Simulation summary

* AlN: AlN with 2 Ge added, and 2 Al and 1 N removed, in charge state +1, structure dce420: PBEsol total energy change from the initial state -1.07 eV
* Si: the Si(001) surface with 2 P, 1 Si and 1 H added, structure e33028: PBEsol total energy change from the initial state -2.94 eV
* SiO2: α-quartz with 1 N and 3 O added, in charge state −1, structure 705eec: PBEsol total energy change from the initial state -7.63 eV
* HfO2: monoclinic HfO2 with 2 Ta added, and 2 Hf and 1 O removed, in charge state +2, structure 4d1f4c: PBEsol total energy change from the initial state -0.44 eV
* GaN: the GaN(10−10) surface with 4 Mg added and 3 Ga removed, structure 1b8fa8: PBEsol total energy change from the initial state 1.04 eV
* Cu: the Cu(111) surface with 2 Cu and 1 Si added, structure be2ea7: PBEsol total energy change from the initial state 0.05 eV
* Ge: germanium with 2 N and 1 Si added, in charge state +2, structure 753262: PBEsol total energy change from the initial state -0.73 eV
* 1L-MoS₂ + 1 Ni + 3 O, config. 281523: PBEsol total energy change from the initial state -0.37 eV